## (100)-oriented MoPd$_7$ surface [I4/mmm], slab thickness = 9.7 Å
DFT (PBEsol) results
density of states within about 0.2 eV of the Fermi level: 1.050 states/eV per atom